## Ta6FeAlGa [P-6, No. 174]
GGA-PBEsol results
electronic density of states near the Fermi level (within about 0.2 eV): 0.608 states/eV per atom

## PtSi2O4 [P2_1/c, No. 14], [100] axis strained uniaxially by -2%
rev-vdW-DF2 results
effective mass of electrons: 0.66 m_0

## CsAlS2 [C2/c, No. 15]
GGA-PBEsol results
ΔHf: -1.36 eV/atom

## CdHgZnS3 [P3m1, No. 156]
LDA results
effective mass of electrons: 0.08 m_0

## HgIn4P4Se [R3m, No. 160]
HSE results
remark: doubtful: it includes the strain energy of another functional's geometry
ΔHf: -0.32 eV/atom

## Ti4GaC2S [P-6m2, No. 187]
MACE-MPA-0 (machine-learned potential) results
bulk modulus: 159 GPa

## LaMoAl4 [Pmma, No. 51]
PET-OMat-S (machine-learned potential) results
bulk modulus: 70 GPa

## LaRuCrSi2 [I-4m2, No. 119]
GGA-PBEsol results
unit-cell parameter a: 4.109 Å
unit-cell parameter c: 10.23 Å
mass density: 6.692 g/cm3
mean nearest-neighbor separation: 2.558 Å

## Ge2Cd2S3Te [Cm, No. 8]
r²SCAN results
remark: doubtful: it includes the strain energy of another functional's geometry
ΔHf: -0.35 eV/atom

## UPdSb [P6_3/mmc, No. 194]
GGA-PBEsol results
ΔHf: -0.41 eV/atom

## ScAl3S4F4 [P3m1, No. 156]
r²SCAN+rVV10 results
effective mass of electrons: 1.03 m_0

## ZrTaV6 [Amm2, No. 38], keeping the ZrTaNb6 lattice
MACE-MPA-0 (machine-learned potential) results
remark: doubtful: a control may not isolate what it is meant to, or may not be quite as described
bulk modulus: 61 GPa

## BiSc3O6 [R-3, No. 148]
HSE results
mass density: 5.317 g/cm3
mean nearest-neighbor separation: 2.097 Å
unit-cell parameter a: 5.615 Å
unit-cell parameter c: 15.09 Å
mean Bi-site bond distance (CN = 6): 2.370 Å

## CoNi4Cu3 [Cmmm]
EAM (force field) results
bulk modulus: 159 GPa

## MgTe [F-43m], +1% biaxial strain in the (110) plane, other dimensions held
GGA-PBEsol results
remark: without LO-TO splitting
highest Γ-point phonon frequency: 232 cm-1
measured: unstrained MgTe (phase not stated): zone-centre TO phonon 235 cm⁻¹ (300 K, Raman spectroscopy)

## IrPt5 [C2/m, No. 12]
HSE results
calculated electronic band gap: 0.00 eV